r2SCAN predicts that a Zn atom (bonded to 4 O; to 5 O without the defect; 2.98 Å from the defect) at interstitial H (charge -1; as H on metal; nearest metals Zn at 1.7 Å, In at 1.9 Å, Zn at 3.0 Å, Ga at 3.3 Å and Ga at 3.5 Å) in low-density amorphous InGaZnO4 (5.53 g/cm³) (remark: such values missed their lab check; a learned potential made the glass; usually not the lowest form at this charge; the sign means little, as η is near 1) has an electric quadrupole interaction constant C_Q(⁶⁷Zn) of 18.6 MHz and an electric field gradient asymmetry parameter of 0.96. r2SCAN gives a Zn atom (bonded to 3 O; to 4 O without the defect; 1.68 Å from the defect) at an O vacancy (charge 0; the missing O was bonded to 1 In and 3 Zn; nearest metals Zn at 1.7 Å, In at 1.9 Å, Zn at 1.9 Å, Zn at 2.2 Å and Zn at 3.0 Å) in a-In-Zn-O (cation ratio In:Zn = 1:3) (remark: such values missed their lab check; a learned potential made the glass; it may ionize in a larger cell) an electric quadrupole interaction constant C_Q(⁶⁷Zn) of 16.8 MHz and an electric field gradient asymmetry parameter of 0.74. r2SCAN predicts that a Zn atom (bonded to 4 O; 2.42 Å from the defect) at an O vacancy holding one H (charge +1; as H on metal; the missing O was bonded to 1 In and 3 Zn; nearest metals Zn at 1.7 Å, In at 2.2 Å, Zn at 2.4 Å, Zn at 2.5 Å and In at 3.3 Å) in a-In-Zn-O (cation ratio In:Zn = 1:1) (remark: such values missed their lab check; a learned potential made the glass) has an electric quadrupole interaction constant C_Q(⁶⁷Zn) of -15.7 MHz and an electric field gradient asymmetry parameter of 0.81. HSE06 on r2SCAN geometries gives a Zn atom (bonded to 4 O; 2.40 Å from the defect) at interstitial H (charge -1; as a hydroxyl; nearest metals Zn at 2.4 Å, Zn at 2.6 Å, In at 2.7 Å, In at 2.7 Å and Zn at 2.8 Å) in amorphous indium gallium zinc oxide with an atomic ratio of In:Ga:Zn = 2:1:3 (remark: such values missed their lab check; a learned potential made the glass; it may ionize in a larger cell; metals trap two of the electrons, and in HSE06 such forms are almost never as stable as charge +1; includes a lasting rearrangement of the glass) an electric quadrupole interaction constant C_Q(⁶⁷Zn) of 21.4 MHz. r2SCAN gives a Zn atom (bonded to 4 O; 2.52 Å from the defect) at interstitial H (charge -1; as H on metal; nearest metals Ga at 1.6 Å, Ga at 2.4 Å, In at 2.4 Å, Zn at 2.5 Å and Zn at 3.2 Å) in amorphous In-Ga-Zn oxide (In:Ga:Zn = 1:1:2) (remark: such values missed their lab check; a learned potential made the glass; usually not the lowest form at this charge) an electric quadrupole interaction constant C_Q(⁶⁷Zn) of -17.6 MHz and an electric field gradient asymmetry parameter of 0.73. LAK on r2SCAN geometries predicts that a Zn atom (bonded to 4 O; 3.83 Å from the defect) at an O vacancy (charge +2; the missing O was bonded to 2 In and 2 Zn; nearest metals Zn at 2.0 Å, Zn at 2.4 Å, In at 2.4 Å, In at 2.7 Å and Zn at 3.0 Å) in amorphous indium gallium zinc oxide with an atomic ratio of In:Ga:Zn = 5:1:6 (remark: such values missed their lab check; a learned potential made the glass) has an electric quadrupole interaction constant C_Q(⁶⁷Zn) of -16.8 MHz. HSE06 on r2SCAN geometries predicts that a Zn atom (bonded to 5 O; 2.63 Å from the defect) at interstitial H (charge -1; as H on metal; nearest metals Zn at 1.6 Å, Zn at 1.7 Å, Zn at 2.4 Å, Zn at 2.6 Å and Zn at 3.1 Å) in amorphous In-Zn oxide (In:Zn = 1:5) (remark: such values missed their lab check; a learned potential made the glass; usually not the lowest form at this charge) has an electric quadrupole interaction constant C_Q(⁶⁷Zn) of 25.8 MHz. r2SCAN with semicore states gives a Zn atom (bonded to 4 O at 1.86 to 2.12 Å) in amorphous indium gallium zinc oxide with an atomic ratio of In:Ga:Zn = 1:1:4 (quenched, defect-free, sample ID 2) (remark: such values missed their lab check; a learned potential made the glass) an electric quadrupole interaction constant C_Q(⁶⁷Zn) of 35.2 MHz. HSE06 on r2SCAN geometries gives a Zn atom (bonded to 4 O; to 5 O without the defect; 3.46 Å from the defect) at an O vacancy (charge 0; the missing O was bonded to 4 Zn; nearest metals Zn at 1.4 Å, Zn at 1.9 Å, Zn at 1.9 Å, Ga at 3.3 Å and Zn at 3.5 Å) in amorphous Ga-Zn oxide (Ga:Zn = 1:5) (remark: such values missed their lab check; a learned potential made the glass) an electric quadrupole interaction constant C_Q(⁶⁷Zn) of 21.5 MHz. r2SCAN gives a Zn atom (bonded to 3 O; to 4 O without the defect; 1.66 Å from the defect) at an O vacancy (charge 0; the missing O was bonded to 4 Zn; nearest metals Zn at 1.6 Å, Zn at 1.7 Å, Zn at 1.8 Å, Zn at 1.9 Å and Zn at 2.7 Å) in amorphous indium gallium zinc oxide with an atomic ratio of In:Ga:Zn = 1:3:6 (remark: such values missed their lab check; a learned potential made the glass) an electric quadrupole interaction constant C_Q(⁶⁷Zn) of -19.9 MHz and an electric field gradient asymmetry parameter of 0.84. HSE06 on r2SCAN geometries gives a Zn atom (bonded to 4 O at 1.96 to 2.06 Å) in amorphous indium gallium zinc oxide with an atomic ratio of In:Ga:Zn = 1:2:1 (quenched, defect-free, sample ID 2) (remark: such values missed their lab check; a learned potential made the glass) an electric quadrupole interaction constant C_Q(⁶⁷Zn) of 16.7 MHz. r2SCAN with semicore states predicts that a Zn atom (bonded to 4 O at 1.91 to 2.17 Å) in amorphous In-Ga-Zn oxide (In:Ga:Zn = 4:2:3) (defect-free, quenched sample 1) (remark: such values missed their lab check; a learned potential made the glass) has an electric quadrupole interaction constant C_Q(⁶⁷Zn) of -21.0 MHz. HSE06 on r2SCAN geometries predicts that a Zn atom (bonded to 4 O; 3.58 Å from the defect) at an O vacancy holding one H (charge +1; as H on metal; the missing O was bonded to 3 In and 1 Zn; nearest metals Zn at 1.8 Å, In at 2.2 Å, In at 2.4 Å, In at 2.6 Å and In at 3.2 Å) in amorphous indium gallium zinc oxide with an atomic ratio of In:Ga:Zn = 2:1:2 (remark: such values missed their lab check; a learned potential made the glass) has an electric quadrupole interaction constant C_Q(⁶⁷Zn) of -27.5 MHz. LAK on r2SCAN geometries gives a Zn atom (bonded to 5 O; 2.66 Å from the defect) at an O vacancy holding two H (charge +2; as one H on metal and a hydroxyl; the missing O was bonded to 3 In and 1 Zn; nearest metals In at 1.9 Å, In at 2.3 Å, Zn at 2.6 Å, In at 2.8 Å and In at 3.4 Å) in amorphous indium gallium zinc oxide with an atomic ratio of In:Ga:Zn = 10:1:1 (remark: such values missed their lab check; a learned potential made the glass) an electric quadrupole interaction constant C_Q(⁶⁷Zn) of -18.3 MHz.